Computed values

Within MACE-MPA-0 (machine-learned potential), Cd2SiMoO7 (Cm) (-3% uniaxial strain along [010]) is found to have a cell volume per atom of 14.2 Å³/atom. Cu$_2$PN$_2$Br (P$\bar{6}$m2, no. 187) (with the lattice vectors of Cu$_2$VN$_2$Br) was studied in DFT-LDA, where its calculated E$_g$ equals 0.00 eV.